Calculated properties

We ran r2SCAN on Mg9 Pt2 Sr1 (I4_1/amd, tetragonal) and found that its magnetic moment per atom is 0.00 μB per atom.

When As4 Ga4 S1 Zn1 (R3m, rhombohedral) is calculated with r2SCAN, the magnetic moment per atom is 0.00 μB per atom.

We ran r²SCAN+rVV10 on CaGeO3 (calcium metagermanate) (Cmcm, orthorhombic) and found that its magnetic moment per atom is 0.00 μB per atom.

When NaLa2Ag3Te8 (P4mm) is calculated with r²SCAN+rVV10, the magnetic moment per atom is 0.00 μB per atom.

When BiCuP2S6 (P-1) is calculated with r²SCAN+rVV10, the magnetic moment per atom is 0.00 μB per atom.

When Ba4Cu (P-3m1) is calculated with vdW-DF3-opt2, the magnetic moment per atom is 0.00 μB per atom.

We ran r²SCANh on Pr1 Te2 Tl1 (R-3m, rhombohedral) (remark: 4f moments left out) and found that its magnetic moment per atom is 0.00 μB per atom.

When cubic double perovskite barium zinc tungstate is calculated with HSE06, the magnetic moment per atom is 0.00 μB per atom.

When CuBC4N4 (P-43m) is calculated with r2SCAN, the magnetic moment per atom is 0.00 μB per atom.

We ran r2SCAN on Fe2 Ga1 Ni5 (P4/mmm, tetragonal) and found that its magnetic moment per atom is 1.03 μB per atom.

When Ba3 F3 N1 (P2_1/m, monoclinic) is calculated with r2SCAN, the magnetic moment per atom is 0.00 μB per atom.

When Al1 C2 Ta3 (P6_3/mmc, hexagonal) is calculated with LDA, the magnetic moment per atom is 0.00 μB per atom.

When Ir1 O6 Y2 (P321, trigonal) is calculated with r2SCAN, the magnetic moment per atom is 0.00 μB per atom.

When Na1 Sb2 Ta1 (R-3m, rhombohedral) is calculated with r²SCAN+rVV10, the magnetic moment per atom is 0.00 μB per atom.

When Ge5 Ni6 Y3 (Immm, orthorhombic) is calculated with r2SCAN, the magnetic moment per atom is 0.00 μB per atom.

We ran r²SCAN+U on Cu3 Ge5 K2 O14 (P-1, triclinic) and found that its magnetic moment per atom is 0.00 μB per atom.

When TlMgCl3 (Pnma) is calculated with r²SCAN+rVV10, the magnetic moment per atom is 0.00 μB per atom.

When Ca4TiN4 (P-1) is calculated with HSE06, the magnetic moment per atom is 0.00 μB per atom.

We ran r2SCAN on CaGa (Cmcm) and found that its magnetic moment per atom is 0.00 μB per atom.

When Zr3Te2S4 (P-3m1) is calculated with r²SCAN+rVV10, the magnetic moment per atom is 0.00 μB per atom.

When Ga4 La1 Mg1 (P6/mmm, hexagonal) is calculated with r2SCAN, the magnetic moment per atom is 0.00 μB per atom.

When AgCdBr3 (P21) is calculated with r²SCAN+D4, the magnetic moment per atom is 0.00 μB per atom.

We ran r²SCAN+rVV10 on Tl9HoTe6 (I4/m) (remark: 4f moments left out) and found that its magnetic moment per atom is 0.00 μB per atom.

We ran r2SCAN on Mo8 Ti1 (I4/mmm, tetragonal) and found that its magnetic moment per atom is 0.00 μB per atom.